Computed values

L12 TiCo$_3$, -3% (110) biaxial strain by WC => net spin moment 0.00 μB/atom
CrTa4NbGe6 (space group P2/m) by MS1 => net spin moment 0.23 μB/atom
Al4 Cu1 Mn3 (space group Pmmm), +1.2% (001) biaxial strain by DFT (PBEsol) => net spin moment 0.65 μB/atom
Cr1 P1 Ru1 (space group Pnma), at 7.5 GPa by LMBJ => net spin moment 0.00 μB/atom
Al3 Co1 Ni2 (space group Cmmm), cell parameters taken from Ru$_2$CoAl$_3$ by DFT (r2SCAN) => net spin moment 0.27 μB/atom
Hf1 O4 V1 (space group I4$_1$md), +1% [100] uniaxial strain by DFT (PBEsol) => net spin moment 0.17 μB/atom
ZrV2Te4 (space group Cm) by MVS => net spin moment 0.00 μB/atom
Fe1 Ir2 Pd1 Ti2 Tl2 (space group P$\bar{4}$m2), cell parameters taken from Ti$_2$FeIr$_2$PdAl$_2$ by hybrid DFT (HSE06) => net spin moment 0.16 μB/atom
Ba2 Ir1 O4 (space group P2/m) by DFT (r2SCAN) => net spin moment 0.14 μB/atom
Cd1 Cu1 Mn2 (space group F$\bar{4}$3m) by DFT (PBEsol) => net spin moment 0.04 μB/atom
Hf2ZrMoO8 (space group P-42m) by DFT (LDA) => net spin moment 0.16 μB/atom
Pt3 V1 (space group Pm$\bar{3}$m) by hybrid DFT (HSE06) (remark: doubtful) => net spin moment 0.32 μB/atom [measured: saturation moment per atom = 0.0253 μB (Cu3Au type, atomically ordered)]